{"compound": "CaH₆O₁₀S₂", "space_group": "P1̄, no. 2", "method": "r²SCAN+D3", "density [g cm⁻³]": 2.09, "formation energy with respect to competing phases [meV per atom]": 27}
{"compound": "BiCaK", "space_group": "F4̄3m, no. 216", "method": "r²SCAN", "density [g cm⁻³]": 3.89, "formation energy with respect to competing phases [meV per atom]": 140, "atomization energy per atom [eV/atom]": 2.48}
{"compound": "CaO₆SrTc₂", "space_group": "Pmn2₁, no. 31", "method": "r²SCAN", "enthalpy of formation [eV/atom]": -2.42}
{"compound": "Au₂K₄O", "space_group": "P6̄2m, no. 189", "method": "HSE06", "calculated direct gap Eg^dir [eV]": 1.66}
{"compound": "Au₂MgO₄Rh", "space_group": "P2/m, no. 10", "method": "PBEsol", "mean atomic volume [A^3/atom]": 12.1}
{"compound": "BiFeS2Cl", "space_group": "Pnma", "method": "r²SCAN", "enthalpy of formation [eV/atom]": -0.65}
{"compound": "F₆KTc", "space_group": "R3̄, no. 148", "method": "r²SCAN+rVV10", "mean atomic volume [A^3/atom]": 13.9}
{"compound": "Be₃FeMn₂", "space_group": "Cm, no. 8", "method": "r²SCAN", "enthalpy of formation [eV/atom]": -0.04}